Formula	System	Method	Remark	Result
gas-phase ion-pair formation e⁻ + InMe2(Me-amd) → InMe(Me-amd)⁺ + CH3⁻ + e⁻	Me-amd: N,N'-dimethylacetamidinato	B2GP-PLYP-D3(BJ)//ωB97X-D3(BJ)	not checked against measurements	thermochemical threshold energy at 0 K 8.14 eV
H-transfer step from adsorbed CHCHCHCCHCHO to the Ir(111) surface, CHCHCHCCHCHO* → CHCHCHCCHCO* + H*	-	harmonic transition-state theory on optB88-vdW//rev-vdW-DF2	the same calculation in rev-vdW-DF2 missed its lab check on barriers	log10 of the forward rate constant in s⁻¹ (200 °C) 10.9; log10 of the forward rate constant in s⁻¹ (300 °C) 11.2; log10 of the forward rate constant in s⁻¹ (400 °C) 11.5; log10 of the backward rate constant in s⁻¹ (300 °C, per site at unit coverages) 6.9
the aqueous equilibrium [Hf(OH)2(H2O)6]²⁺ + HF ⇌ [HfF(OH)(H2O)5]²⁺ + 2 H2O	-	r2SCAN-D4/SMD//B3LYP-D4 with 12 explicit outer waters	not checked against measurements, and ωB97M-V/SMD's mean absolute error on binding constants is 1.8 log units	log10 of the equilibrium constant at 25 °C 8.7
baddeleyite-type HfO<sub>2</sub>	Li<sub>Hf</sub>, -2 charge state, S = 1/2, symmetry close to C1	PBEsol on HSE06 geometries	this charge is never the stable one	net spin on all the Hf atoms -0.03 electrons; net spin on all the Li atoms 0.00 electrons; net spin on all the O atoms 1.03 electrons
pseudomorphic Au/Pt(111)	2 ML thick	r2SCAN+rVV10	the slab's magnetism may be an artefact	work function 5.39 eV; shortest distance from the first layer to substrate Pt 2.88 Å; Bader charge per atom of the first layer 0.04 e; magnitude of the top layer's Hirshfeld spin moment per atom 0.00 μB; top layer's d-band centre relative to the Fermi level -3.78 eV
clean Si(001)-2×1, with one Ga atom in the nearest like top site that isn't bonded to the site	reaction GeH4(g) → GeH3* + H* (dissociative adsorption) at the two atoms of one dimer (bare Si and bare Si), 2.36 nm² cell	HSE06-D3(BJ)//r2SCAN+rVV10	r2SCAN+rVV10 missed its lab check on barriers	activation barrier (from the adsorbed state) 0.41 eV; transition-state energy (relative to the separated reactants) -0.14 eV; reverse barrier 2.35 eV; overall barrier (largest rise from any state to a later one) 0.41 eV
a (001) superlattice of perovskite SrTiO3 and BaTiO3	3 and 1 cation planes in turn, stress-free, space group Pc, pseudocubic axes a ≤ b, single domain at 0 K and fixed strain	LDA	the same calculation in r2SCAN+rVV10 missed its lab check; seems to include a switch that may be irreversible; the cell is polar, so this may be a frozen ferroelectric's response; its symmetry isn't settled; omits the quantum motion that keeps real SrTiO3 non-polar	permittivity between fields of ±1 MV/cm (normal to the layers) 240; polarization induced by 1 MV/cm (normal to the layers, in the stiffer sense) 14.24 μC/cm²; energy density stored at 1 MV/cm (normal to the layers, in the stiffer sense) 5.25 J/cm³; polarization induced by 1 MV/cm (normal to the layers, in the softer sense) 28.02 μC/cm²; energy density stored at 1 MV/cm (normal to the layers, in the softer sense) 5.91 J/cm³
amorphous InGaZnO<sub>4</sub> quenched at 3 K/ps	O atom (bonded to 2 In and 1 Ga; 3.15 Å from the defect) at an O vacancy (charge 0; the missing O was bonded to 2 In and 1 Zn; nearest metals In at 1.8 Å, In at 1.9 Å, Zn at 2.0 Å, Ga at 3.0 Å and Zn at 3.4 Å)	r2SCAN	such values missed their lab check; a learned potential made the glass	quadrupole coupling C_Q of ¹⁷O 5.03 MHz; field-gradient asymmetry η 0.26